Within r2SCAN, the (100) full-Heusler Co$_2$FeAl surface (outermost layer 2 Co, subsurface FeAl) is found to have a work function of 4.13 eV.

orthorhombic iridium(IV) fluoride (Fdd2, #43) was studied in r2SCAN, where its energy above hull equals 0.0 meV/atom, its cohesive energy equals 3.71 eV/atom, its density equals 6.96 g/cm³, its formation energy with spin-orbit coupling equals -1.618 eV/atom and its cohesive energy with spin-orbit coupling equals 3.60 eV/atom.